First-principles data

| compound | theory | remark | share of the lowest empty state on In [%] | share of the lowest empty state on Ga [%] | share of the lowest empty state on Zn [%] | share of the lowest empty state on O [%] |
|---|---|---|---|---|---|---|
| amorphous In-Ga-Zn-O (In:Ga:Zn = 1:1:4) | HSE06 | a learned potential made the glass | 13 | 6 | 33 | 47 |